DFT results

Compound, Symmetry, Method, Formation energy [eV per atom]
CdAgZr, "P63/mmc, no. 194", r2SCAN meta-GGA, -0.07
Ni4SrAs2, "R-3m, no. 166", r2SCAN meta-GGA, -0.50
BeSrSbH, "P4/nmm, no. 129", r2SCAN+rVV10, -0.57
ThCeSi4, "I-4m2, no. 119", r2SCAN meta-GGA, -0.64